According to r2SCAN+rVV10, TiTa6W (Pm-3) has a volume of 17.7 Å³/atom.